We ran DFT-LDA on MnRuRhGa (space group R3m) and found that its DOS within ~0.4 eV of E$_{F}$ is 0.655 states/eV per atom and its maximum local spin moment is 2.946 Bohr magnetons.
When Pt$_{4}$CoGe$_{3}$ (space group I4/mmm) is calculated with BLYP, the DOS within ~0.4 eV of E$_{F}$ is 0.597 states/eV per atom and the maximum local spin moment is 1.461 Bohr magnetons.